La3InGa3 in C2/m | r²SCAN | volume 27 Å³/atom
La3IrIn5 in P-62m | r²SCAN | volume-specific absorption cross-section σ_abs/V of a small sphere in H₂O (400–700 nm) 14 μm²/μm³ | volume-specific absorption cross-section σ_abs/V of a small sphere in H₂O (700–1350 nm) 4.4 μm²/μm³